[DFT (PBEsol)] V2GaN (P63/mmc), temperature: 300 (remark: without scattering by electrons; metallic, and in good metals electrons carry most of the heat; the lattice part leaves out scattering by electrons, so may be too high): lattice thermal conductivity along the most conductive direction at room temperature from the Boltzmann transport equation with PBEsol = 18.80 W/mK, average κL at room temperature without isotope scattering (PBEsol, phonon BTE) = 16.26 W/mK, lattice thermal conductivity along the a axis at room temperature from the Boltzmann transport equation with the PBEsol functional = 18.80 W/mK, PBEsol phonon thermal conductivity in the b direction at room temperature from Boltzmann transport theory = 18.80 W/mK, lattice thermal conductivity κl parallel to c at room temperature from Boltzmann transport calculations with the PBEsol functional = 10.29 W/mK